Within PBEsol, trigonal FeCo<sub>2</sub>Si<sub>6</sub> (No. 164) (uniaxial [0001] strain of +2%, laterally clamped) is found to have a DOS within ~0.2 eV of E<sub>F</sub> of 0.529 states/eV per atom and a longitudinal stress in uniaxial tension (+) or compression (−) of 5.359 GPa.